Within PET-OMat-S (machine-learned potential), B19 TiPt (space group No. 51) (+3.38% [100]/[010] shear strain) is found to have an energy relative to the unstrained cell of 3.238 meV/atom and a shear stress of 1.957 GPa.
Within r²SCAN, rock-salt YN (space group No. 225) (+3.6% [001]/[110] shear strain) is found to have an energy relative to the unstrained cell of 7.801 meV/atom and a shear stress of 4.732 GPa.
chalcopyrite ZnSnSb2 ((001)-plane biaxial strain: +2.4%) was studied in PBEsol, where its energy relative to the unstrained cell equals 6.950 meV/atom and its mean in-plane stress, positive in tension equals 1.495 GPa.
Within mBEEF, rock-salt SrS (space group Fm-3m) (+1.6% uniaxial strain along [111]) is found to have an energy relative to the unstrained cell of 1.412 meV/atom and a uniaxial stress, positive in tension of 1.178 GPa.
ordered In0.5Ga0.5As0.75Sb0.25 (space group No. 156) ((0001)-plane biaxial strain: -1%) was studied in GFN1-xTB (tight binding), where its energy relative to the unstrained cell equals 1.535 meV/atom and its mean in-plane stress, positive in tension equals -0.955 GPa.
Cu2HgSiS4 (space group Pc) (+4.5% shear strain between [001] and [010]) was studied in r²SCAN, where its energy relative to the unstrained cell equals 3.328 meV/atom and its shear stress equals 1.228 GPa.
Within GFN1-xTB (tight binding), Si2GeSn (space group P3m1) (-2% biaxial strain in the (10-10) plane) is found to have an energy relative to the unstrained cell of 8.462 meV/atom and a mean in-plane stress, positive in tension of -2.730 GPa.
Within r2SCAN+D3(BJ)-ATM, ordered Rb0.75K0.25I (space group No. 65) ((001)-plane biaxial strain: -1%) is found to have an energy relative to the unstrained cell of 0.673 meV/atom and a mean in-plane stress, positive in tension of -0.227 GPa.
Within rev-vdW-DF2, Hf3PbO8 (space group No. 71) ((001) biaxial strain, ε∥ = -3%, ε⊥ = 0) is found to have an energy relative to the unstrained cell of 41.06 meV/atom and a mean in-plane stress, positive in tension of -18.44 GPa.
Sr2AsCl (space group R-3m) (+2% biaxial strain in the (0001) plane) was studied in vdW-DF2, where its energy relative to the unstrained cell equals 4.544 meV/atom and its mean in-plane stress, positive in tension equals 1.165 GPa.
Within PET-MAD-S 1.6 (machine-learned potential), InGaAl2Sb2As2 (space group Cm) (+3.6% uniaxial strain along [010]) is found to have an energy relative to the unstrained cell of 7.937 meV/atom and a uniaxial stress, positive in tension of 2.616 GPa.
Within LDA, Ag2ZnSiS4 (space group Pc) (-2% uniaxial strain along [001]) is found to have an energy relative to the unstrained cell of 1.330 meV/atom and a uniaxial stress, positive in tension of -1.046 GPa.
Li2ScTlS2Se2 (space group No. 1) (-2.25% [010] uniaxial strain) was studied in PBEsol, where its energy relative to the unstrained cell equals 0.601 meV/atom and its uniaxial stress, positive in tension equals -0.331 GPa.
Within PET-OMat-S (machine-learned potential), CaLa2Te3 (space group No. 164) (+5.4% [0001]/[1-100] shear strain) is found to have an energy relative to the unstrained cell of 12.19 meV/atom and a shear stress of 2.180 GPa.
Within r²SCAN, GaB4As3PSb (space group P1) (-2.4% uniaxial strain along [100]) is found to have an energy relative to the unstrained cell of 5.600 meV/atom and a uniaxial stress, positive in tension of -4.731 GPa.
Al5P4As (space group I-4m2) (-3.6% uniaxial strain along [100]) was studied in GFN1-xTB (tight binding), where its energy relative to the unstrained cell equals 9.212 meV/atom and its uniaxial stress, positive in tension equals -3.919 GPa.
PbCd2S3 (space group No. 44) (+4.5% [001] uniaxial strain) was studied in PBEsol, where its energy relative to the unstrained cell equals 2.939 meV/atom and its uniaxial stress, positive in tension equals 0.838 GPa.
Within PBEsol, CuZn2GaTe4 (space group No. 121) ((100)-plane biaxial strain: -0.8%) is found to have an energy relative to the unstrained cell of 0.777 meV/atom and a mean in-plane stress, positive in tension of -0.574 GPa.
Within PET-OMat-S (machine-learned potential), Pt3RhCu2Al6 (space group No. 107) ((001)-plane biaxial strain: +1%) is found to have an energy relative to the unstrained cell of 1.246 meV/atom and a mean in-plane stress, positive in tension of 1.417 GPa.
Within PBEsol, ordered Mg0.5Cd0.25Zn0.25O (space group No. 115) ((001)-plane biaxial strain: +1%) is found to have an energy relative to the unstrained cell of 0.529 meV/atom and a mean in-plane stress, positive in tension of 0.724 GPa.
Within MACE-MPA-0 (machine-learned potential), Sc5C3N (space group No. 186) (+3% [0001]/[1-100] shear strain) is found to have an energy relative to the unstrained cell of 3.021 meV/atom and a shear stress of 2.126 GPa.
Within PET-OMAD-S (machine-learned potential), pyroxene-type BiGaO3 (uniaxial [001] strain of +2.4%, laterally clamped) is found to have an energy relative to the unstrained cell of 2.390 meV/atom and a uniaxial stress, positive in tension of 2.370 GPa.
Within AM05, BeMgZn2S4 (space group No. 111) ((100)-plane biaxial strain: -1.5%) is found to have an energy relative to the unstrained cell of 2.900 meV/atom and a mean in-plane stress, positive in tension of -1.486 GPa.
half-Heusler TiPtGe (space group F-43m) (-0.75% uniaxial strain along [110]) was studied in WC, where its energy relative to the unstrained cell equals 0.603 meV/atom and its uniaxial stress, positive in tension equals -1.304 GPa.
ordered ZnS0.25Se0.25Te0.5 (space group No. 8) (-1.5% [010] uniaxial strain) was studied in Stillinger-Weber (force field), where its energy relative to the unstrained cell equals 2.015 meV/atom and its uniaxial stress, positive in tension equals -1.761 GPa.
Within PBEsol, Si7C (space group No. 25) (uniaxial [100] strain of -2.4%, laterally clamped) is found to have an energy relative to the unstrained cell of 5.575 meV/atom and a uniaxial stress, positive in tension of -4.349 GPa.
Within PBEsol, TaIrSi (space group No. 216) (uniaxial [111] strain of -4.5%, laterally clamped) is found to have an energy relative to the unstrained cell of 44.93 meV/atom and a uniaxial stress, positive in tension of -18.93 GPa.
Within HSE12+SOC, Ag2CdPbS2Se2 (space group No. 42) (+1.2% [100]/[010] shear strain) is found to have an energy relative to the unstrained cell of 0.094 meV/atom and a shear stress of 0.091 GPa.
Within r²SCAN, Ba3PtO4 (space group I4/mmm) (-0.5% biaxial strain in the (001) plane) is found to have an energy relative to the unstrained cell of 0.913 meV/atom and a mean in-plane stress, positive in tension of -1.608 GPa.
BaAl2O4 (space group No. 40) ((001)-plane biaxial strain: +2%) was studied in rigid-ion Morse (force field), where its energy relative to the unstrained cell equals 5.983 meV/atom and its mean in-plane stress, positive in tension equals 3.252 GPa.
B2 PdAl (space group Pm-3m) (+2.4% biaxial strain in the (001) plane, other dimensions held) was studied in EAM (force field), where its energy relative to the unstrained cell equals 9.053 meV/atom and its mean in-plane stress, positive in tension equals 3.761 GPa.
Ba2BeN2 (space group No. 139) (uniaxial [100] strain of +1.5%, laterally clamped) was studied in PBEsol+D3(BJ), where its energy relative to the unstrained cell equals 1.461 meV/atom and its uniaxial stress, positive in tension equals 1.612 GPa.